r²SCAN run on RuLa2Ca (P21/m) finished: computed band gap = 0.00 eV
HSE06 run on C15H11ClN2O3 (P-1) finished: computed band gap = 4.29 eV
r²SCAN+rVV10 run on HgRb2Po (Fm-3m) finished: computed band gap = 2.06 eV
HSE06 run on Hg4AsI5 (Cmce) finished: computed band gap = 1.83 eV
HSE06 run on ZrCuRbSe2S (Cmcm) finished: computed band gap = 1.19 eV
r²SCAN run on Pt2Ni5Nb (Pbam) finished: computed band gap = 0.00 eV
r²SCAN run on TiHfC2 (R-3m) finished: computed band gap = 0.00 eV
HSE06 run on MgCuLaS3 (P21/m) finished: computed band gap = 1.75 eV
HSE06 run on PdTi3S6 (R-3) finished: computed band gap = 0.00 eV
HSE06 run on AlBa2H7 (C2/c) finished: computed band gap = 4.00 eV
r²SCAN+rVV10 run on La6Ge2PN (P21/c) finished: computed band gap = 0.00 eV
HSE06 run on InLaS3 (P21/m) finished: computed band gap = 2.01 eV
HSE06 run on VScSr2O6 (Fm-3m) finished: computed band gap = 2.67 eV
HSE06 run on C8H6F3NO (P-1) finished: computed band gap = 4.46 eV
HSE06 run on Fr2NaGdCl6 (Fm-3m) finished: computed band gap = 6.33 eV
HSE06 run on Sr2GaIrO6 (C2/m) finished: computed band gap = 0.93 eV